| formula | symmetry | system | method | remark | result |
|---|---|---|---|---|---|
| RbCdLaF6 | P312 | - | r2SCANh | - | calculated band gap 6.77 eV |
| monoclinic C1 Ca2 Ge2 Os2 | C2/m, No. 12 | - | DFT-LDA | - | density of states within about 0.2 eV of the Fermi level 0.350 states/eV per atom |
| tetragonal La1 Li1 Mg1 Pd2 | I4̄m2, No. 119 | +0.8% uniaxial strain parallel to [100] | r2SCAN meta-GGA | - | volume 20.5 Å³ per atom |
| trigonal Ag1 H6 K2 Rh1 | P3̄m1, No. 164 | - | r2SCAN meta-GGA | without LO-TO splitting | highest zone-center phonon 1838 cm⁻¹ |
| LaNiCuGa | R3m | - | r2SCAN meta-GGA | without LO-TO splitting | highest zone-center phonon 231 cm⁻¹ |
| monoclinic Sb1 Sc1 Se1 Te2 | C2/m, No. 12 | - | rVV10 | - | formation energy -0.79 eV per atom |
| monoclinic Al2 In4 N1 P5 | Pm, No. 6 | - | MACE-MPA-0 (machine-learned potential) | - | lowest optical phonon at the zone centre (negative if imaginary) 55.69 cm⁻¹ |
| tetragonal Al3 Ru2 Ti1 | P4/mmm, No. 123 | lattice fixed to that of TiCo₂Al₃ | HSE06 hybrid DFT | - | calculated band gap 0.00 eV |
| cubic Pb1 Rh1 Ta1 | F4̄3m, No. 216 | - | MS-PBEl | - | volume 20.1 Å³ per atom |
| tetragonal B5 N4 Sb1 | I4̄, No. 82 | - | GLLB-SC | - | hole mass (harmonic mean over directions) 0.894 m_e |
| trigonal Mo1 Nb1 Se1 Te3 | P3m1, No. 156 | +1.5% (0001) biaxial strain | r2SCAN+rVV10 | - | volume 25.9 Å³ per atom |
| tetragonal Cl2 F4 Rb2 S1 | I4/m, No. 87 | - | HSE06 hybrid DFT | - | volume 24.8 Å³ per atom |